{"compound": "Sc3AlIn2N6", "space_group": "C2/m", "method": "LDA", "ΔHf [eV atom⁻¹]": -1.3}
{"compound": "TaWS₄", "space_group": "Pmma", "method": "PBE+D3(BJ)", "ΔHf [eV atom⁻¹]": -1.1}
{"compound": "MgCd₂ZnTe₂S₂", "space_group": "P1", "method": "PBEsol", "ΔHf [eV atom⁻¹]": -0.7}
{"compound": "Ta₅Sb₄", "space_group": "I4/m", "method": "PET-OMAD-S (machine-learned potential)", "ΔHf [eV atom⁻¹]": -0.2}